| Crystal | Case | Method | Remark | Change in ionization potential relative to the bare film (from the bulk VBM, averaged over both surfaces) [eV] |
|---|---|---|---|---|
| a free-standing (010) film of 6 cation layers cut from non-polar orthorhombic (Pbcn) HfO2 | indexed on a 4.9 × 5.7 × 5.2 Å cell, with 1 H2O taken up on each face per 25 Å² cell | one-shot HSE06 on r2SCAN+rVV10 orbitals and geometries | not checked against measurements; it may have no barrier to the lower form; sensitive to the arrangement of H; only metastable | -0.57 |